Computed values

Se10 Sn3 Zr2 (space group C2/m), atomically thin sheet, number of layers: 1 / r²SCAN+D3(BJ) / heat of formation -0.79 eV atom⁻¹
Hf2SnS4Se2 (space group Cm) / PET-MAD-S 1.6+D3(BJ) (machine-learned potential) / heat of formation -1.34 eV atom⁻¹